First-principles data

a cluster of 6 Zn atoms on the clean β-Mo2N(001) surface (most stable configuration found, no reaction with the surface) was studied in r2SCAN+rVV10 (remark: this method missed its lab check; the slab's magnetism may be an artefact), where its Eb = [n E_adatom/slab − E_cluster/slab − (n − 1) E_slab]/n equals 0.16 eV, its dissociation energy for loss of one atom as an isolated adatom equals 0.12 eV, its E_f/atom, referenced to the bulk metal equals -0.27 eV, its per-atom atomization energy of the supported cluster, to free atoms and the bare surface equals 1.96 eV, its fragmentation energy into adsorbed clusters of 4 and 2 atoms equals 0.92 eV and its fragmentation energy into adsorbed clusters of 3 and 3 atoms equals 0.90 eV.
a cluster of 4 palladium atoms on adsorbate-free CoSi2(111) whose surface is a Si-Co-Si trilayer (most stable configuration found, no reaction with the surface) was studied in RPBE (remark: the same calculation in r2SCAN+rVV10 missed its lab check), where its Eb = [n E_adatom/slab − E_cluster/slab − (n − 1) E_slab]/n equals -0.37 eV, its dissociation energy for loss of one atom as an isolated adatom equals 0.01 eV and its per-atom atomization energy of the supported cluster, to free atoms and the bare surface equals 3.77 eV.
Within DFT (PBEsol), a 4-atom Zn cluster on Ru(0001), with a quarter layer of O in hcp hollows (2×2) (lowest form found, unreacted with the surface) (remark: the same calculation in r2SCAN+rVV10 missed its lab check; a much lower form may have been missed; a larger cell may hold a lower, longer shape; rests on an intact structure that is metastable against reacting with the surface) is found to have an Eb = [n E_adatom/slab − E_cluster/slab − (n − 1) E_slab]/n of 0.18 eV, a dissociation energy for loss of one atom as an isolated adatom of 0.32 eV, an E_f/atom, referenced to the bulk metal of -0.03 eV, a per-atom atomization energy of the supported cluster, to free atoms and the bare surface of 1.61 eV and a fragmentation energy into adsorbed clusters of 2 and 2 atoms of 0.15 eV.
Nb_5 on bare β-Mo2N-type tetragonal W2N(001) (most stable configuration found, no reaction with the surface) was studied in DFT (PBEsol) (remark: the same calculation in r2SCAN+rVV10 missed its lab check; rests on an intact structure that is metastable against reacting with the surface; the surface is metastable, as it has a lower form), where its Eb = [n E_adatom/slab − E_cluster/slab − (n − 1) E_slab]/n equals 0.72 eV, its dissociation energy for loss of one atom as an isolated adatom equals 0.82 eV, its E_f/atom, referenced to the bulk metal equals 0.57 eV and its fragmentation energy into adsorbed clusters of 3 and 2 atoms equals 1.71 eV.
a 2-atom Mn cluster on monolayer 1T-SnS2 (lowest form found, including any reaction with the surface) was studied in rev-vdW-DF2 (remark: the same calculation in r2SCAN+rVV10 missed its lab check; an atom lies within the surface; it reacts with the surface, and a lower structure may well be missing), where its Eb = [n E_adatom/slab − E_cluster/slab − (n − 1) E_slab]/n equals 0.19 eV and its per-atom atomization energy of the supported cluster, to free atoms and the bare surface equals 3.73 eV.
a 6-atom Zn cluster on Ag(111) (lowest form found, unreacted with the surface) was studied in DFT (PBEsol) (remark: the same calculation in r2SCAN+rVV10 missed its lab check), where its Eb = [n E_adatom/slab − E_cluster/slab − (n − 1) E_slab]/n equals 0.24 eV, its dissociation energy for loss of one atom as an isolated adatom equals 0.47 eV, its E_f/atom, referenced to the bulk metal equals 0.23 eV, its per-atom atomization energy of the supported cluster, to free atoms and the bare surface equals 1.35 eV, its fragmentation energy into adsorbed clusters of 4 and 2 atoms equals 0.84 eV and its fragmentation energy into adsorbed clusters of 3 and 3 atoms equals 0.60 eV.
Within HSE06+D3(BJ)//r2SCAN+rVV10, a 2-atom Pd cluster on the bare InP(110) surface (lowest-energy configuration found, surface reaction allowed) (remark: the same calculation in r2SCAN+rVV10 missed its lab check; an atom lies within the surface; includes the cost of raising sunken adatoms to the surface; it reacts with the surface, and a lower structure may well be missing) is found to have an Eb = [n E_adatom/slab − E_cluster/slab − (n − 1) E_slab]/n of 0.08 eV.
the Bi_3 cluster supported on bare rutile TiO2(110) (most stable configuration found, no reaction with the surface) was studied in DFT (PBEsol) (remark: the same calculation in r2SCAN+rVV10 missed its lab check; depends on the slab's thickness), where its Eb = [n E_adatom/slab − E_cluster/slab − (n − 1) E_slab]/n equals 1.36 eV, its dissociation energy for loss of one atom as an isolated adatom equals 2.33 eV and its per-atom atomization energy of the supported cluster, to free atoms and the bare surface equals 2.40 eV.
a supported Ni6 cluster on the bare (10-10) facet of ZnO in the wurtzite (B4) structure (most stable configuration found, no reaction with the surface) was studied in DFT (PBEsol) (remark: the same calculation in r2SCAN+rVV10 missed its lab check; the intact adatom is only metastable), where its Eb = [n E_adatom/slab − E_cluster/slab − (n − 1) E_slab]/n equals 1.06 eV and its dissociation energy for loss of one atom as an isolated adatom equals 1.24 eV.
Within r2SCAN+rVV10, Ir_3 cluster on the hydroxylated (-111) surface of monoclinic HfO2 with 2.3 nm⁻² terminal OH and 2.3 nm⁻² bridging OH (lowest-energy configuration found, surface reaction allowed) (remark: this method missed its lab check; it reacts with the surface, and a lower structure may well be missing) is found to have an Eb = [n E_adatom/slab − E_cluster/slab − (n − 1) E_slab]/n of 0.67 eV.
a supported 3-atom Mg cluster on adsorbate-free C54-TiSi2(001) (most stable configuration found, no reaction with the surface) was studied in RPBE (remark: the same calculation in r2SCAN+rVV10 missed its lab check; rests on an intact structure that is metastable against reacting with the surface; the thin slab distorts; the surface is metastable, as it has a lower form), where its Eb = [n E_adatom/slab − E_cluster/slab − (n − 1) E_slab]/n equals 0.40 eV, its dissociation energy for loss of one atom as an isolated adatom equals 0.77 eV, its E_f/atom, referenced to the bulk metal equals 0.23 eV and its per-atom atomization energy of the supported cluster, to free atoms and the bare surface equals 1.10 eV.
a 3-atom Ir nanocluster on the adsorbate-free NiSi(010) surface (Pnma, b the shortest lattice vector) (lowest-energy configuration found, surface reaction allowed) was studied in RPBE (remark: the same calculation in r2SCAN+rVV10 missed its lab check; may include a change of the surface itself; it reacts with the surface, and a lower structure may well be missing; the thin slab distorts; the surface is metastable, as it has a lower form), where its Eb = [n E_adatom/slab − E_cluster/slab − (n − 1) E_slab]/n equals 0.03 eV.
the Sn_2 cluster on Mo(110) with a 1/2 ML (2×1) O overlayer in threefold hollows (most stable configuration found, no reaction with the surface) was studied in DFT (PBEsol) (remark: the same calculation in r2SCAN+rVV10 missed its lab check), where its Eb = [n E_adatom/slab − E_cluster/slab − (n − 1) E_slab]/n equals 0.02 eV and its dissociation energy for loss of one atom as an isolated adatom equals 0.04 eV.
a supported Mg_2 cluster on SiC(0001) (4H polytype, one terminal H on every top Si site) (most stable configuration found, no reaction with the surface) was studied in r2SCAN+rVV10 (remark: this method missed its lab check), where its Eb = [n E_adatom/slab − E_cluster/slab − (n − 1) E_slab]/n equals 0.09 eV, its dissociation energy for loss of one atom as an isolated adatom equals 0.18 eV, its E_f/atom, referenced to the bulk metal equals 1.63 eV and its per-atom atomization energy of the supported cluster, to free atoms and the bare surface equals 0.19 eV.
Within DFT (PBEsol), Mn_6/ML-WS2 (ML = monolayer) (most stable configuration found, no reaction with the surface) (remark: the same calculation in r2SCAN+rVV10 missed its lab check) is found to have an Eb = [n E_adatom/slab − E_cluster/slab − (n − 1) E_slab]/n of 1.22 eV and a dissociation energy for loss of one atom as an isolated adatom of 1.95 eV.
Within r2SCAN+rVV10, a 6-atom Ag cluster on the bare RuAl(110) surface (most stable configuration found, no reaction with the surface) (remark: this method missed its lab check; a larger cell may hold a lower, longer shape; the program warned about an electronic state; the slab's magnetism may be an artefact) is found to have an Eb = [n E_adatom/slab − E_cluster/slab − (n − 1) E_slab]/n of 0.34 eV, a dissociation energy for loss of one atom as an isolated adatom of 0.52 eV, an E_f/atom, referenced to the bulk metal of 0.05 eV, a per-atom atomization energy of the supported cluster, to free atoms and the bare surface of 3.12 eV, a fragmentation energy into adsorbed clusters of 4 and 2 atoms of 0.70 eV and a fragmentation energy into adsorbed clusters of 3 and 3 atoms of 0.83 eV.
the Mo_3 cluster on W(110) with a 1/2 ML (2×1) O overlayer in threefold hollows (lowest-energy configuration found, surface reaction allowed) was studied in DFT (PBEsol) (remark: the same calculation in r2SCAN+rVV10 missed its lab check; it reacts with the surface, and a lower structure may well be missing), where its Eb = [n E_adatom/slab − E_cluster/slab − (n − 1) E_slab]/n equals 1.24 eV.
Within r2SCAN+rVV10, a 3-atom In cluster on the bare TiC(100) surface (most stable configuration found, no reaction with the surface) (remark: this method missed its lab check) is found to have an Eb = [n E_adatom/slab − E_cluster/slab − (n − 1) E_slab]/n of 0.20 eV, a dissociation energy for loss of one atom as an isolated adatom of 0.52 eV and a per-atom atomization energy of the supported cluster, to free atoms and the bare surface of 2.50 eV.
a 6-atom Co cluster on α-cristobalite SiO2(101) with 4.9 Si-H per nm² (lowest form found, unreacted with the surface) was studied in HSE06+D3(BJ)//r2SCAN+rVV10 (remark: the same calculation in r2SCAN+rVV10 missed its lab check; rests on an intact structure that is metastable against reacting with the surface; the program warned about an electronic state), where its Eb = [n E_adatom/slab − E_cluster/slab − (n − 1) E_slab]/n equals 1.70 eV, its per-atom atomization energy of the supported cluster, to free atoms and the bare surface equals 1.77 eV and its fragmentation energy into adsorbed clusters of 4 and 2 atoms equals 2.43 eV.
Mn_3/ML-MoTe2 (ML = monolayer) (most stable configuration found, no reaction with the surface) was studied in rev-vdW-DF2 (remark: the same calculation in r2SCAN+rVV10 missed its lab check; an atom lies within the surface; includes the cost of raising sunken adatoms to the surface; rests on an intact structure that is metastable against reacting with the surface), where its Eb = [n E_adatom/slab − E_cluster/slab − (n − 1) E_slab]/n equals -1.03 eV.
a 4-atom Sb nanocluster on a single-layer 1T-HfS2 nanosheet (most stable configuration found, no reaction with the surface) was studied in rev-vdW-DF2 (remark: the same calculation in r2SCAN+rVV10 missed its lab check), where its Eb = [n E_adatom/slab − E_cluster/slab − (n − 1) E_slab]/n equals 1.77 eV, its dissociation energy for loss of one atom as an isolated adatom equals 2.50 eV, its per-atom atomization energy of the supported cluster, to free atoms and the bare surface equals 2.56 eV and its fragmentation energy into adsorbed clusters of 2 and 2 atoms equals 2.82 eV.
6-atom In cluster on the clean buckled-dimer Ge(100)-p(2×2) surface (most stable configuration found, no reaction with the surface) was studied in DFT (PBEsol) (remark: the same calculation in r2SCAN+rVV10 missed its lab check; the flat form isn't level), where its Eb = [n E_adatom/slab − E_cluster/slab − (n − 1) E_slab]/n equals 0.27 eV, its dissociation energy for loss of one atom as an isolated adatom equals 0.18 eV, its per-atom atomization energy of the supported cluster, to free atoms and the bare surface equals 2.85 eV, its fragmentation energy into adsorbed clusters of 4 and 2 atoms equals 0.03 eV and its fragmentation energy into adsorbed clusters of 3 and 3 atoms equals 0.22 eV.
Mn_3 on clean Ta-terminated θ-TaN(0001) (most stable configuration found, no reaction with the surface) was studied in DFT (PBEsol) (remark: the same calculation in r2SCAN+rVV10 missed its lab check), where its Eb = [n E_adatom/slab − E_cluster/slab − (n − 1) E_slab]/n equals 0.31 eV, its dissociation energy for loss of one atom as an isolated adatom equals 0.55 eV and its per-atom atomization energy of the supported cluster, to free atoms and the bare surface equals 4.08 eV.
Within RPBE, a 6-atom Nb cluster on the bare ZrN(100) surface (most stable configuration found, no reaction with the surface) (remark: the same calculation in r2SCAN+rVV10 missed its lab check) is found to have an Eb = [n E_adatom/slab − E_cluster/slab − (n − 1) E_slab]/n of 1.66 eV, a dissociation energy for loss of one atom as an isolated adatom of 2.42 eV, an E_f/atom, referenced to the bulk metal of 1.31 eV, a per-atom atomization energy of the supported cluster, to free atoms and the bare surface of 5.08 eV, a fragmentation energy into adsorbed clusters of 4 and 2 atoms of 1.57 eV and a fragmentation energy into adsorbed clusters of 3 and 3 atoms of 3.31 eV.
Mn5 on S-deficient monolayer MoS2 (freestanding, one S vacancy per 16 top S sites) (most stable configuration found, no reaction with the surface) was studied in r2SCAN+rVV10 (remark: this method missed its lab check; each separated part has a vacancy of its own; rests on an intact structure that is metastable against reacting with the surface; the flat form isn't level), where its Eb = [n E_adatom/slab − E_cluster/slab − (n − 1) E_slab]/n equals -1.13 eV, its dissociation energy for loss of one atom as an isolated adatom equals -1.29 eV and its fragmentation energy into adsorbed clusters of 3 and 2 atoms equals -0.93 eV.
a 4-atom Re cluster on Ti(0001) (lowest form found, unreacted with the surface) was studied in RPBE (remark: the same calculation in r2SCAN+rVV10 missed its lab check; the slab's magnetism may be an artefact), where its Eb = [n E_adatom/slab − E_cluster/slab − (n − 1) E_slab]/n equals 0.31 eV, its dissociation energy for loss of one atom as an isolated adatom equals 0.64 eV, its E_f/atom, referenced to the bulk metal equals 0.85 eV, its per-atom atomization energy of the supported cluster, to free atoms and the bare surface equals 6.20 eV and its fragmentation energy into adsorbed clusters of 2 and 2 atoms equals 0.88 eV.
Within rev-vdW-DF2, a 2-atom Al cluster on bare GaN(10-10) (lowest form found, unreacted with the surface) (remark: the same calculation in r2SCAN+rVV10 missed its lab check; the intact adatom is only metastable) is found to have an Eb = [n E_adatom/slab − E_cluster/slab − (n − 1) E_slab]/n of 0.30 eV and a dissociation energy for loss of one atom as an isolated adatom of 0.60 eV.
Within DFT (PBEsol), 5-atom Fe cluster on the clean buckled-dimer Si(100)-p(2×2) surface (most stable configuration found, no reaction with the surface) (remark: the same calculation in r2SCAN+rVV10 missed its lab check; an atom lies within the surface; includes the cost of raising sunken adatoms to the surface; the intact adatom is only metastable; rests on an intact structure that is metastable against reacting with the surface; the flat form isn't level) is found to have an Eb = [n E_adatom/slab − E_cluster/slab − (n − 1) E_slab]/n of 0.03 eV.
a 5-atom Au cluster on the bare RuO2(110) surface (most stable configuration found, no reaction with the surface) was studied in RPBE (remark: the same calculation in r2SCAN+rVV10 missed its lab check; the slab's magnetism may be an artefact), where its Eb = [n E_adatom/slab − E_cluster/slab − (n − 1) E_slab]/n equals 0.73 eV, its dissociation energy for loss of one atom as an isolated adatom equals 0.98 eV, its E_f/atom, referenced to the bulk metal equals 0.58 eV, its per-atom atomization energy of the supported cluster, to free atoms and the bare surface equals 1.87 eV and its fragmentation energy into adsorbed clusters of 3 and 2 atoms equals 0.14 eV.
Within rev-vdW-DF2, a 4-atom Mg cluster on bare AlN(10-10) (lowest form found, unreacted with the surface) (remark: the same calculation in r2SCAN+rVV10 missed its lab check; a much lower form may have been missed; a cluster changed between flat and heaped in this method; the flat form isn't level) is found to have an Eb = [n E_adatom/slab − E_cluster/slab − (n − 1) E_slab]/n of 0.08 eV, a dissociation energy for loss of one atom as an isolated adatom of 0.38 eV, an E_f/atom, referenced to the bulk metal of -0.03 eV and a per-atom atomization energy of the supported cluster, to free atoms and the bare surface of 1.40 eV.
Zn_5/O-TiN(111) (full O layer on the next N sites) (most stable configuration found, no reaction with the surface) was studied in r2SCAN+rVV10 (remark: this method missed its lab check; a larger cell may hold a lower, longer shape; an idealized termination), where its Eb = [n E_adatom/slab − E_cluster/slab − (n − 1) E_slab]/n equals 0.80 eV, its dissociation energy for loss of one atom as an isolated adatom equals 0.66 eV, its E_f/atom, referenced to the bulk metal equals 0.73 eV, its per-atom atomization energy of the supported cluster, to free atoms and the bare surface equals 0.96 eV and its fragmentation energy into adsorbed clusters of 3 and 2 atoms equals 0.48 eV.
2-atom palladium cluster on the (111) surface of iridium (most stable configuration found, no reaction with the surface) was studied in RPBE (remark: the same calculation in r2SCAN+rVV10 missed its lab check), where its Eb = [n E_adatom/slab − E_cluster/slab − (n − 1) E_slab]/n equals 0.05 eV, its dissociation energy for loss of one atom as an isolated adatom equals 0.10 eV and its per-atom atomization energy of the supported cluster, to free atoms and the bare surface equals 2.99 eV.